First-principles data

At the SevenNet-l3i5 (machine-learned potential) level, TaIr2 (Fd-3m) (remark: without LO-TO splitting) shows a maximum zone-center phonon frequency (no LO-TO splitting) of 286 cm-1. According to DFT (r2SCAN), Co6Cu2AgAl6 (Fmmm) has a near-Fermi-level density of states (DOS, window half-width ≈ 0.4 eV) of 0.582 states/eV per atom, a spin polarisation near the Fermi level of -51.50 % and a largest on-site spin moment of 1.491 μB. At the DFT (PBEsol) level, Cd3Be5S4Se4 (P3m1) (under 12 GPa) shows a theoretical smallest direct gap of 0.396 eV. According to DFT (LDA), TiMo3S2Te6 (P3m1) has a near-Fermi-level density of states (DOS, window half-width ≈ 0.4 eV) of 0.331 states/eV per atom.